DFT results

| formula | symmetry | system | method | remark | result |
|---|---|---|---|---|---|
| ferroelectric LiNbO₃ | R3c | substitutional S on the O site | DD-RSH-CAM | a less sure level | transition level above valence band (+2/0) 3.51 eV; transition level below conduction band (+2/0) 2.78 eV |
| rhombohedral YOF | R-3m | Ta on Y's site | DD-RSH-CAM | spin-orbit coupling matters here, and is left out; less sure for a partly filled d or f shell; the carriers may be the host's own; a charge may not be stable; the host's gap may be too wide | transition level above valence band (0/-2) 7.31 eV; transition level below conduction band (0/-2) 1.21 eV; transition level above valence band (-2/-3) 7.71 eV; transition level below conduction band (-2/-3) 0.81 eV |
| baddeleyite-type HfO₂ | - | substitutional N on the O site, on the O site with 3 Hf neighbours at a mean 2.08 Å, net spin 1 μB at charge 0 and 0 μB at charge -1, in a metastable form at charge -1 | DFT (r2SCAN) | one charge is never the lowest (negative U); this method missed its lab check | transition level above valence band (0/-1) 1.42 eV; transition level below conduction band (0/-1) 3.16 eV |
| tetragonal GeO₂ | - | substitutional B on the O site | DD-RSH-CAM | a charge may not be stable; the host's gap may be too wide | transition level above valence band (+3/+2) 3.90 eV; transition level below conduction band (+3/+2) 1.34 eV; transition level above valence band (+2/+1) 3.98 eV; transition level below conduction band (+2/+1) 1.25 eV |
| BN | F-43m | interstitial Ru | r²SCAN with HSE06 band edges | a lower state may be missing; not converged with the cell's size; less sure for a partly filled d or f shell; the host's gap may be too narrow | transition level above valence band (0/-1) 4.92 eV; transition level below conduction band (0/-1) 0.87 eV; transition level above valence band (-1/-2) 5.42 eV; transition level below conduction band (-1/-2) 0.37 eV |
| B-Ta₂O₅ | - | substitutional Si on the Ta site | DD-RSH-CAM | this method missed its lab check | transition level above valence band (+3/-1) 2.49 eV; transition level below conduction band (+3/-1) 3.16 eV |
| C on N's site in free-standing monolayer ZrNCl (β) | - | - | dielectric-dependent range-separated hybrid r²SCAN | such values missed their lab check | transition level above valence band (+2/+1) 1.26 eV; transition level below conduction band (+2/+1) 2.62 eV; transition level relative to the vacuum level (+2/+1) -6.71 eV; transition level above valence band (+1/-1) 1.91 eV; transition level below conduction band (+1/-1) 1.97 eV; transition level relative to the vacuum level (+1/-1) -6.06 eV |
| α-quartz SiO2 | P3221 | Pd on Si's site | hybrid DFT (HSE06) | less sure for a partly filled d or f shell; the host's gap may be too narrow | transition level above valence band (-2/-3) 7.23 eV; transition level below conduction band (-2/-3) 0.60 eV |